DFT results

[ωB97X-D3(BJ)] gaseous GaBr3(OMe2)⁺, doublet, cation of: tribromo(dimethyl ether)gallium: center-to-ligand d_min(Ga–Br) = 2.221 angstrom, longest Ga–Br distance from the central atom to a ligand = 2.356 angstrom, Ga–O distance = 1.931 angstrom, smallest angle subtended at gallium by two bonded bromine atoms = 76 deg, maximum Br-Ga-Br angle = 126 deg, minimum Br-Ga-O angle = 106 deg